The band of the bend of CH bonded to two C and Ru (mixed with the C-C stretch of CH bonded to two C and Ru; wag of CH2 bonded to two C; the highest in wavenumber of 8 such; 2 modes per cell) at the reacting site after the step Ru(chd)(CO)3 → Ru(chd)(CO)2* + CO (chd = 1,3-cyclohexadiene) on α-cristobalite SiO2(101) with 4.9 single silanols per nm² (1.6 nm² cell) was studied in r²SCAN+rVV10 (remark: the product may have lower forms), where its portion of the band attributable to the stated motion equals 47 %.